Simulation summary

r2SCAN run on a Si dangling bond (backed by two C and one N) with added O near the interface of nitrided SiO2 on 4H-SiC(11-20), 0.7 Å into the 4H-SiC from interface 2 (remark: one site in one model; a lower structure may be missing; the same calculation in HSE06 missed its lab check) finished: E(0/-1) − E_V in terms of the 4H-SiC valence band edge = 0.33 eV